{"compound": "β-Si3N4(0001) with 6.0 NH2 and 6.0 NH per nm²", "system": "band of the antisymmetric N-H stretch of weakly hydrogen-bonded NH2 bonded to Si (7 modes per cell) at the reacting site before the step N-H* + HfI4 → N-HfI3* + HI, 1.5 nm² cell", "method": "rev-vdW-DF2", "average interatomic distance in the bonds that stretch [Å]": 1.021}
{"compound": "(101)-oriented alpha-cristobalite SiO2 with 4.9 Q3 Si-OH surface sites per nm²", "system": "band of the Si-O stretch of O bonded to Mg and Si (the higher in wavenumber of 2 such; one mode per cell) at the reacting site before the step Mg-O-H* + HfCl4 → Mg-O-HfCl3* + HCl (earlier: MgCp2 binds at O-H and loses Cp as CpH, then H2O replaces the grafted group's Cp with OH, releasing CpH), 1.6 nm² supercell", "method": "PBEsol", "remark": "other bonds also changed, which the equation doesn't show", "average interatomic distance in the bonds that stretch [Å]": 1.582}